Within HSE06@PBE, the tetragonal F1 H1 Na2 (1 1 0) surface (No. 123) (7.0 Å slab) is found to have a calculated direct gap Eg,dir of 4.800 eV.
A sheet of Al2TeSe (R3m) (2 layers) was studied in PBEsol+D3(BJ), where its calculated direct gap Eg,dir equals 1.702 eV.